| Compound | Symmetry | System | Theory | Mean distance to the nearest neighbour [Å] | Distance between the film's outermost nuclei [Å] | Shortest distance between two atoms [Å] |
|---|---|---|---|---|---|---|
| TaSiC2 | Cm, monoclinic | (010)-oriented surface, thickness t = 4.9 Å | r2SCAN meta-GGA | 1.885 | 3.393 | 1.771 |
| CrAl4 | I4/m | (101) surface, 12.1 Å film | DFT (PBEsol) | 2.604 | 11.55 | 2.586 |